Ag6GaGe (space group P-6m2), slab: large | r2SCAN (remark: −1.51 eV on another face) | DFT-r2SCAN HCOO adsorption energy -1.03 eV
NiCu2In6 (space group P-3m1), slab: large | r2SCAN | DFT-r2SCAN HCOO adsorption energy -1.51 eV